Computed values

orthorhombic TaTiCo6 (Pmm2, No. 25); PBEsol; DOS within ~0.2 eV of EF 1.149 states/eV per atom; spin polarisation near the Fermi level -46.71 %; largest on-site spin moment 0.981 μ_B
orthorhombic Cs2Rb2TeSe (Aem2, No. 39); MACE-MPA-0+D3(BJ) (machine-learned potential); ΔHf -1.06 eV/atom
monoclinic Cd6S2Se3Te (Cm, No. 8), (001) in-plane biaxial strain of +1.6%; HSE06; computed VBM–CBM gap 1.27 eV
tetragonal ZrSi5C6 (P-4m2, No. 115); r²SCAN; ρ 3.733 g/cm3; mean nearest-neighbour (NN) spacing 1.920 Å; lattice parameter a 3.152 Å; unit-cell parameter c 13.59 Å; mean Zr-site bond distance (CN = 4) 2.141 Å
Ni5Al2In (Cmmm); PET-OMat-S (machine-learned potential); ΔHf -0.36 eV/atom
Mo2IrCo5 (Amm2), +1.5% shear strain between [010] and [100]; PBEsol; reflectance at 589 nm 65.94 %; real part of the complex refractive index at 589 nm 4.652; absorption index k at 589 nm 4.763; real part of the complex refractive index at 193 nm 1.017; absorption index k at 193 nm 2.090
monoclinic Y4SnSbS2 (P2/m, No. 10); r²SCAN; DOS within ~0.2 eV of EF 0.289 states/eV per atom; GH 43.57 GPa; Young's modulus (Voigt–Reuss–Hill average) 108.4 GPa; Poisson's ratio (Voigt–Reuss–Hill average) 0.244; polycrystalline P-wave velocity 4.901 km/s; transverse wave speed cT in a polycrystalline solid 2.853 km/s
tetragonal BaSrCo4C4 (I422, No. 97), lattice fixed to that of SrCaCo4C4; r²SCAN; mean nearest-neighbour (NN) spacing 2.034 Å; mean Ba-site bond distance (CN = 16) 3.097 Å